Crystal & Case & Theory & Remark & E$_{seg}$^FS (interstitial site in bulk Mo → most stable site on either fracture surface, negative = bound) [eV] \\
\hline
bcc Mo Σ11 (113)[1$\bar{1}$0] symmetric tilt grain boundary containing H & one segregated atom for every 0.99 nm² of boundary & r2SCAN & not checked against measurements & -1.60 \\